DFT results

With hybrid DFT (HSE06), we obtain for a nearest-neighbor Mg<sub>Ga</sub>–B<sub>Ga</sub> pair in alpha-gallium nitride (charge 0, spin 1/2, about C1 symmetry, nucleus: Ga with 4 N at 1.92 to 1.94 Å, 1.93 Å from the atom with the most spin) (remark: the isotropic part lacks core polarization) a ⁶⁹Ga isotropic hyperfine coupling of -105 MHz and a ⁶⁹Ga anisotropic hyperfine parameter b (A∥ = a + 2b) of -0.93 MHz.
Calculations on a nearest-neighbor Hf<sub>Ga</sub>–Ca<sub>Ga</sub> pair in monoclinic gallium(III) oxide (charge +1, spin 1/2, on the Ga site with 6 O at a mean 2.00 Å and the Ga site with 6 O at a mean 2.00 Å, about C1 symmetry, nucleus: Ga with 6 O at 1.94 to 2.08 Å, 4.35 Å from the atom with the most spin) with DD-PBE0 on HSE06 geometries (remark: the isotropic part lacks core polarization) yield a ⁶⁹Ga isotropic hyperfine coupling of -8.71 MHz and a ⁶⁹Ga anisotropic hyperfine parameter b (A∥ = a + 2b) of 0.76 MHz.